Simulation summary

[r2SCAN] wurtzite aluminum nitride, Sc–vacancy complex (Sc(Al)–V(Al)), M_tot = 2 μ_B at q = +1, M_tot = 3 μ_B at q = 0, metastable state at q = 0 (remark: the spin is unsure; may be a broken-symmetry spin state; the pair isn't bound at some charges; such barriers missed their lab check, and real ones can be far lower): classical hole-capture energy barrier from the crossing of the configuration-coordinate curves, initial charge 0 = 0.01 eV, hole capture barrier from Marcus theory (initial charge state 0) = 0.01 eV